DFT results

reaction AlH(hfac)* → Al(hfac)* + H* on Al-terminated θ-CuAl2(001), hfac: hexafluoroacetylacetonate; harmonic transition-state theory on r2SCAN+rVV10//rev-vdW-DF2 (remark: the same calculation in rev-vdW-DF2 missed its lab check on barriers; the saddle has no imaginary mode on a rigid slab); log10(k$_{1}$/s⁻¹), forward step, T = 200 °C 0.8; log10(k$_{1}$/s⁻¹), forward step, T = 300 °C 2.9; log10(k$_{1}$/s⁻¹), forward step, T = 400 °C 4.5; log10(k$_{rev}$/s⁻¹) at 300 °C, per site at unit coverages 8.7
gas-phase reaction SiHMe3 + HF → SiHMe2F + CH4; transition-state theory on PBE0-D3(BJ) (remark: not checked against measurements; the barrier from the reactants' complex may be much higher); log10 k$_{eff}$ (s⁻¹) per molecule at 100 Pa co-reactant pressure and 200 °C -12.6; log10 k$_{eff}$ (s⁻¹) per molecule at 100 Pa co-reactant pressure and 300 °C -9.9; log10 k$_{eff}$ (s⁻¹) per molecule at 100 Pa co-reactant pressure and 400 °C -8.0
W(OH)F$_{4}$ adsorbed on the Si-terminated (112) surface of tetragonal WSi$_{2}$; r2SCAN+rVV10//rev-vdW-DF2 (remark: the same calculation in rev-vdW-DF2 missed its lab check; some starts fell apart, so it may be short-lived); reaction energy to form it from solid tungsten and gaseous HF, H$_{2}$O and H$_{2}$ -3.93 eV
gas-phase reaction CoI3 → CoI2 + I; a collision-limit estimate on PBE0-D3(BJ) (remark: not checked against measurements; a ground state's spin is unsure; spin-orbit coupling is treated only roughly); log10 of an upper bound on the high-pressure rate constant in s⁻¹ at 200 °C 5.1; log10 of an upper bound on the high-pressure rate constant in s⁻¹ at 300 °C 6.8; log10 of an upper bound on the high-pressure rate constant in s⁻¹ at 400 °C 8.1
non-crystalline In–Ga–Zn oxide with [In]:[Ga]:[Zn] = 2:1:1, Zn atom (bonded to 4 O at 1.89 to 2.05 Å), sample 3, generated by quenching, no defect introduced; HSE06 on r2SCAN geometries (remark: such values missed their lab check; a learned potential made the glass); zinc-67 quadrupolar coupling C_Q -12.0 MHz
gas-phase SiH$_{3}$⁺ formation via e⁻ + Si$_{3}$H$_{8}$ → Si$_{2}$H$_{5}$ + SiH$_{3}$⁺ + 2e⁻; r2SCAN-D4//ωB97X-D3(BJ) (remark: not checked against measurements); minimum energy thermochemically required for the reaction at 0 K 11.30 eV
isolated system of one neutral silicon atom and one neutral xenon atom, putative electronic ground state; scalar-relativistic r2SCAN; highest occupied orbital eigenvalue ε$_{H}$ at 2 Å -4.02 eV; highest occupied orbital eigenvalue ε$_{H}$ at 2.2 Å -4.13 eV; highest occupied orbital eigenvalue ε$_{H}$ at 2.4 Å -4.23 eV; highest occupied orbital eigenvalue ε$_{H}$ at 2.6 Å -4.33 eV; highest occupied orbital eigenvalue ε$_{H}$ at 2.8 Å -4.42 eV
oxygen vacancy after N addition in the near-interface region of Al$_{2}$O$_{3}$ (amorphous) on In$_{2}$O$_{3}$(001) (bixbyite), in bixbyite In$_{2}$O$_{3}$, 2.4 Å from interface 1; TASK (remark: one site in one model; the same calculation in HSE06 missed its lab check); ε(+3/0) relative to the valence band maximum of bixbyite In$_{2}$O$_{3}$ 0.75 eV; ε(0/-1) relative to the valence band maximum of bixbyite In$_{2}$O$_{3}$ 1.23 eV